| crystal | space group | system | theory | μ(Cr) at the nearest site to the fault plane [Bohr magnetons] | magnetic moment of Cr far from the fault [Bohr magnetons] |
|---|---|---|---|---|---|
| Rh | Fm-3m | Cr on Rh's site at the top of the slip by 1/6[11-2] on (111) | r2SCAN | 2.63 | 2.49 |
| Cu | Fm-3m, no. 225 | chromium at a substitutional copper site at the extrinsic stacking fault on the (111) plane | r2SCAN | 3.40 | 3.39 |